Simulation summary

| Formula | Symmetry | System | Theory | Remark | Result |
|---|---|---|---|---|---|
| amorphous In-Ga-Zn oxide (In:Ga:Zn = 3:2:1) | - | O atom (bonded to 1 In and 2 Ga; 3.09 Å from the defect) at an O vacancy holding one H (charge +1; as H on metal; the missing O was bonded to 2 In, 1 Ga and 1 Zn; nearest metals Ga at 1.8 Å, Zn at 2.1 Å, In at 2.2 Å, In at 2.5 Å and In at 3.4 Å) | DFT-r2SCAN | such values missed their lab check; a learned potential made the glass | nuclear quadrupole coupling constant C_Q of ¹⁷O 4.10 MHz; quadrupole asymmetry parameter η 0.83 |
| Ti2N | P42/mnm | Sc migration by the vacancy mechanism, on Ti's site, paired with a vacancy of Ti | RPBE on r2SCAN geometries | not checked against measurements | solute–vacancy binding energy (positive = attractive) 0.08 eV |
| the reaction MoI4* → MoI3* + I* on Si-terminated tetragonal MoSi2(112) precovered with 6.5 CH3 per nm² | - | 1.24 nm² cell | rev-vdW-DF2 | this method missed its lab check on clean surfaces' barriers; the surface itself rearranges; the layer has a lower arrangement that the search missed; the barrier may be far too high, as the path may not begin at the reactant's lowest pose; the layer rearranges into a higher form than its reference, and a lower one may exist; close to its periodic image, so may depend on the cell's size; may include a further rebuilding of the surface; getting through the layer probably has a higher barrier | energy barrier for the surface reaction from the adsorbed initial state 0.84 eV |
| Pca2₁ HfO2 with 3.12% Be on cation sites, compensated by vacancies on 1.56% of O sites | - | film orientation (001), +2% biaxial strain, single quasi-random Hf31BeO63 supercell, lowest unconstrained path located for switching 32 formula units | r2SCAN+rVV10 | - | cell volume per cation at the saddle point 34.35 Å³; calculated electronic band gap (at the transition state) 4.41 eV |
| reaction H2* → 2 H* on Si-terminated IrSi(011) (axes b < a < c) precovered with 15.3 Si per nm² | - | in-plane cell area 1.57 nm² | optB88-vdW//rev-vdW-DF2 | the same calculation in rev-vdW-DF2 missed its lab check on clean surfaces' barriers; the surface itself rearranges; the layer is metastable | activation barrier for the back reaction starting from separately adsorbed products 2.35 eV |
| amorphous oxide of In and Ga in the atomic ratio 2:1 | - | O atom (bonded to 2 In and 1 Ga; 2.57 Å from the defect) at interstitial H (charge +1; as a hydroxyl; nearest metals Ga at 2.4 Å, In at 2.6 Å, Ga at 2.9 Å, In at 2.9 Å and In at 3.1 Å) | DFT-r2SCAN | such values missed their lab check; a learned potential made the glass | nuclear quadrupole coupling constant C_Q of ¹⁷O 4.34 MHz; quadrupole asymmetry parameter η 0.75 |
| Al2 Cu1 | I4/mcm, tetragonal | freestanding NW (wire axis ∥ [110], D = 1.35 nm), wire stoichiometry Al56Cu28, 84 atoms in the 1D unit cell, temperature 300 K, axial current flow | DFT-r2SCAN | not checked against measurements | ballistic electrical conductance for a chemical potential shift of +0.1 eV 8.50 G₀; ballistic electrical conductance for a chemical potential shift of +0.2 eV 5.27 G₀ |
| CH2OH* → CH2* + OH* on the Si-terminated HfSi(210) surface (b < c < a) | - | - | rev-vdW-DF2 | not checked against measurements | reaction energy at infinite separation of the adsorbed species -1.66 eV |
| aqueous-phase scission of the titanium–oxygen bond in Ti(OH)3-OTi(OH)3 (a molecular model for TiO2) by the F⁻ ion | - | plus 2 explicit H2O, etchant conc. 1 M, route beginning with attachment of the incoming group to the metal | B3LYP-D4/C-PCM | this method missed its lab check; the metal has fewer neighbors than in many solids, so may react far more easily than its film; the metal may hold too few waters; ωB97M-V's barriers on metals are below measured ones; forms with a further bridge, which can be much lower, were left out | free energy rise between the two structures that determine the ωB97M-V barrier (25 °C) 44.1 kJ mol⁻¹ |
| Ag at the Σ11 (113)[1-10] symmetric tilt grain boundary in bcc Mo | - | substituting for Mo, 3.04 solute atoms per nm² | r2SCAN + Landauer transport | this method missed its lab check on pure metals' clean boundaries; may not be converged | solute-induced increase in specific grain boundary resistance 0.233 fΩ m²; resistance-area product 1.09 fΩ m²; average probability of electron reflection 57.1 %; specific Landauer conductance (per unit area) 0.5234 ×10¹⁵ S/m² |
| amorphous In-Ga-Zn oxide (In:Ga:Zn = 1:3:6) | - | Zn atom (bonded to 4 O; 3.53 Å from the defect) at an O vacancy (charge 0; the missing O was bonded to 1 Ga and 3 Zn; nearest metals Ga at 1.6 Å, Zn at 1.7 Å, Zn at 1.8 Å, Zn at 2.7 Å and Zn at 3.0 Å) | HSE06 on r2SCAN geometries | such values missed their lab check; a learned potential made the glass | ⁶⁷Zn quadrupole coupling constant (C_Q) 15.7 MHz |
| Br-substituted hydroxylated hexagonal La2O3(0001) (rearranged OH termination, 2.5 OH replaced per nm²) | - | surface area of 1.20 nm² per cell | r2SCAN+rVV10 | a rebuilt layer, which a real surface needn't reach | change in vacuum level on surface modification, aligned to the potential in the slab interior 1.29 eV |